Computed values

r2SCAN+rVV10 run on Ba2GdInSe5 [No. 36] finished: Ba 5p orbital occupancy per atom = 6.0, Ba 5p-band center vs. VBM (occupied states) = -12.15 eV, Gd 5d orbital occupancy per atom = 1.8, Gd 4f orbital occupancy per atom = 7.1, Gd 4f-band center vs. VBM (occupied states) = -4.37 eV, In 5s orbital occupancy per atom = 1.0
r2SCAN run on CaLa2Rh4Sn3 [P-4m2] finished: volume per atom = 22.3 Å^3/atom